Computed values

ωB97M-V/SMD//B3LYP-D4 run on the aqueous oxidation of the In-As bond of In(OH)2(H2O)-AsH2 (a cluster model of InAs) by H2O2, no further explicit waters, etchant at 1 mol/L, multistep oxidation (remark: this method missed its lab check; includes the metal's uptake of water; the metal may hold too few waters) finished: Gibbs energy of the reactant complex relative to the separated reactants (25 °C) = 3.5 kJ/mol, Gibbs energy of the first intermediate relative to the separated reactants (with the bond whole and no new group other than water on the metal after the oxidant has split, 25 °C) = -227.3 kJ/mol, Gibbs energy of the second intermediate relative to the separated reactants (with the bond whole and no new group other than water on the metal after the oxidant has split, 25 °C) = -252.0 kJ/mol, Gibbs energy of the third transition state relative to the separated reactants (In-O forms, 25 °C) = -241.2 kJ/mol, Gibbs energy of the third intermediate relative to the separated reactants (with the bond whole and a new group other than water on the metal after the oxidant has split, 25 °C) = -252.0 kJ/mol, Gibbs energy of the fourth transition state relative to the separated reactants (In-As breaks, 25 °C) = -236.0 kJ/mol
r2SCAN ΔSCF on r2SCAN+rVV10 geometries run on clean monoclinic ZrO2(-111) surface, C atom (in CH3Cl2Si; bonded to 3 H and Si) of reacted SiMeCl3 (split into CH3Cl2Si (on O and Zr) and Cl (on Zr)), θ = 0.75 nm⁻² (remark: not checked against measurements; other products may be lower) finished: core-level C 1s binding-energy shift (relative to C bonded to 3 H and Si in gaseous SiMeCl3) = -0.94 eV, initial-state part of the C 1s shift (relative to C bonded to 3 H and Si in gaseous SiMeCl3) = 0.09 eV, final-state (screening) part of the C 1s shift (relative to C bonded to 3 H and Si in gaseous SiMeCl3) = -1.03 eV